According to r2SCAN meta-GGA, a neutral O monovacancy (V_O) (site 2 of 3) in beta-Ni₂P₂O₇ (pure-element reservoirs, 33-atom supercell) (remark: not the ground state) has a formation energy of 4.67 eV.